Cmcm ZrSi(010) on R-3m CuAlO2(01-12) was studied in r2SCAN+rVV10, where its d_min (film–substrate) equals 1.78 Å and its interface dipole barrier equals 0.187 eV.
Fd-3m Si(111) on Pnma YF3(101) was studied in r2SCAN+rVV10, where its d_min (film–substrate) equals 1.74 Å.
Within r2SCAN+rVV10, Cmcm LaRh(010) on P63/mmc MoTe2(0001) is found to have a d_min (film–substrate) of 2.69 Å and an interface dipole barrier of -1.50 eV.
Fm-3m Ag(110) on I23 Bi12GeO20(110) was studied in r2SCAN+rVV10, where its d_min (film–substrate) equals 2.31 Å and its interface dipole barrier equals 0.307 eV.
TiSi2 (021) (Cmcm) on a KDyS2 (0001) substrate was studied in r2SCAN+rVV10, where its d_min (film–substrate) equals 3.33 Å and its interface dipole barrier equals 2.87 eV.
Within r2SCAN+rVV10, P63/mmc Cr2AlC(0001) on P63/mmc BN(0001) is found to have a d_min (film–substrate) of 2.10 Å and an interface dipole barrier of 1.40 eV.
Within r2SCAN+rVV10, fcc Co (100) on a MnSe (100) substrate is found to have a d_min (film–substrate) of 2.44 Å and an interface dipole barrier of 0.527 eV.
Within r2SCAN+rVV10, V (100) on a MgMoN2 (0001) substrate, coincidence cell 3 is found to have a d_min (film–substrate) of 2.79 Å and an interface dipole barrier of 0.475 eV.
Within r2SCAN+rVV10, CrSi2 (10-10) on a Xe (110) substrate is found to have a d_min (film–substrate) of 2.80 Å.
Within r2SCAN+rVV10, Ti2O (0001) on a SrMg2As2 (0001) substrate is found to have a d_min (film–substrate) of 2.68 Å and an interface dipole barrier of 2.09 eV.
Within r2SCAN+rVV10, SrMg2Bi2 (0001) on a trigonal SiO2 (01-11) substrate, coincidence cell 2 is found to have a d_min (film–substrate) of 1.85 Å.
Al (100) on a Bi12SiO20 (110) substrate, coincidence cell 2 was studied in r2SCAN+rVV10, where its d_min (film–substrate) equals 1.75 Å and its interface dipole barrier equals 0.608 eV.
Cr3C (010) on a La2Si2O7 (001) substrate was studied in r2SCAN+rVV10, where its d_min (film–substrate) equals 1.90 Å and its interface dipole barrier equals 1.54 eV.
Pm-3m ZrRu(110) on Ia-3 La2O3(110) was studied in r2SCAN+rVV10, where its d_min (film–substrate) equals 2.07 Å and its interface dipole barrier equals 3.17 eV.
Within r2SCAN+rVV10, P6/mmm TaB2(0001) on Fm-3m CaF2(111), fit 3 is found to have a d_min (film–substrate) of 2.07 Å and an interface dipole barrier of 2.13 eV.
Fm-3m Ag(100) on Cmcm InBr(010) was studied in r2SCAN+rVV10, where its d_min (film–substrate) equals 2.81 Å and its interface dipole barrier equals 0.672 eV.